DFT results

crystal, space group, method, result
Bi1 Rh4 Sc3, No. 166, DFT-r2SCAN, partial DOS of Sc 3d states at EF per eV and Sc atom 0.26; partial DOS of Rh 4d states at EF per eV and Rh atom 0.46; partial DOS of Bi 6s states at EF per eV and Bi atom 0.040; partial DOS of Bi 6p states at EF per eV and Bi atom 0.38
In1 Ni8 Zr3, No. 160, DFT-r2SCAN, partial DOS of Zr 4d states at EF per eV and Zr atom 0.58; partial DOS of Ni 3d states at EF per eV and Ni atom 0.59; partial DOS of In 5s states at EF per eV and In atom 0.058; partial DOS of In 5p states at EF per eV and In atom 0.47
Ba2CaPd, Pnna, DFT-r2SCAN, partial DOS of Ba 5d states at EF per eV and Ba atom 0.50; partial DOS of Ca 3d states at EF per eV and Ca atom 0.19; partial DOS of Pd 4d states at EF per eV and Pd atom 0.022
LaPtTe, C2/m, r2SCAN+rVV10, partial DOS of La 5d states at EF per eV and La atom 0.044; partial DOS of La 4f states at EF per eV and La atom 0.010; partial DOS of Pt 5d states at EF per eV and Pt atom 0.023; partial DOS of Te 5s states at EF per eV and Te atom 0.00; partial DOS of Te 5p states at EF per eV and Te atom 0.022
Ag4 In1 Zn1, No. 12, DFT-r2SCAN, partial DOS of Ag 4d states at EF per eV and Ag atom 0.035; partial DOS of Zn 3d states at EF per eV and Zn atom 0.005; partial DOS of In 5s states at EF per eV and In atom 0.087; partial DOS of In 5p states at EF per eV and In atom 0.40
Yb2Cr2C3, C2/m, DFT-r2SCAN, partial DOS of Yb 5d states at EF per eV and Yb atom 0.24; partial DOS of Yb 4f states at EF per eV and Yb atom 0.55; partial DOS of Cr 3d states at EF per eV and Cr atom 0.82; partial DOS of C 2p states at EF per eV and C atom 0.080
Ni2 Yb1 Zn3, No. 191, DFT-r2SCAN, partial DOS of Yb 5d states at EF per eV and Yb atom 0.74; partial DOS of Yb 4f states at EF per eV and Yb atom 1.01; partial DOS of Ni 3d states at EF per eV and Ni atom 0.46; partial DOS of Zn 3d states at EF per eV and Zn atom 0.013
Pd1 Sn1 Te1, No. 61, DFT-r2SCAN, partial DOS of Pd 4d states at EF per eV and Pd atom 0.099; partial DOS of Sn 5s states at EF per eV and Sn atom 0.042; partial DOS of Sn 5p states at EF per eV and Sn atom 0.076; partial DOS of Te 5s states at EF per eV and Te atom 0.009; partial DOS of Te 5p states at EF per eV and Te atom 0.23
LaAu4, I4/mmm, DFT-r2SCAN, partial DOS of La 5d states at EF per eV and La atom 0.54; partial DOS of La 4f states at EF per eV and La atom 0.079; partial DOS of Au 5d states at EF per eV and Au atom 0.055
SrPd5Si3, Cmcm, DFT-r2SCAN, partial DOS of Sr 4d states at EF per eV and Sr atom 0.35; partial DOS of Pd 4d states at EF per eV and Pd atom 0.22; partial DOS of Si 3p states at EF per eV and Si atom 0.45
Co3 Pt1 Sc2, No. 194, DFT-r2SCAN, partial DOS of Sc 3d states at EF per eV and Sc atom 0.39; partial DOS of Co 3d states at EF per eV and Co atom 0.46; partial DOS of Pt 5d states at EF per eV and Pt atom 0.21
HfTi2Ni4As4, Pm, DFT-r2SCAN, partial DOS of Hf 5d states at EF per eV and Hf atom 0.22; partial DOS of Ti 3d states at EF per eV and Ti atom 0.46; partial DOS of Ni 3d states at EF per eV and Ni atom 0.19; partial DOS of As 4s states at EF per eV and As atom 0.006; partial DOS of As 4p states at EF per eV and As atom 0.067
C4 Ga1 Ti6, No. 63, DFT-r2SCAN, partial DOS of Ti 3d states at EF per eV and Ti atom 0.64; partial DOS of Ga 4s states at EF per eV and Ga atom 0.009; partial DOS of Ga 4p states at EF per eV and Ga atom 0.17; partial DOS of C 2p states at EF per eV and C atom 0.078
Al3 Cu1 Ni2 Sc3, No. 189, DFT-r2SCAN, partial DOS of Sc 3d states at EF per eV and Sc atom 0.73; partial DOS of Ni 3d states at EF per eV and Ni atom 0.36; partial DOS of Cu 3d states at EF per eV and Cu atom 0.069; partial DOS of Al 3p states at EF per eV and Al atom 0.47
Co1 La2 S1, No. 63, r2SCAN+rVV10, partial DOS of La 5d states at EF per eV and La atom 0.49; partial DOS of La 4f states at EF per eV and La atom 0.083; partial DOS of Co 3d states at EF per eV and Co atom 0.30; partial DOS of S 3p states at EF per eV and S atom 0.050
Ca1 Ru2 Zn3, No. 191, DFT-r2SCAN, partial DOS of Ca 3d states at EF per eV and Ca atom 0.16; partial DOS of Ru 4d states at EF per eV and Ru atom 0.69; partial DOS of Zn 3d states at EF per eV and Zn atom 0.018